Computed values

- OH on Rh(111) with 7.0 preadsorbed Cl atoms per nm², 1.01 nm² cell: rev-vdW-DF2 d(O_ads–Rh_surf), shortest 2.07 Å, r(O–H) within the adsorbate 1.00 Å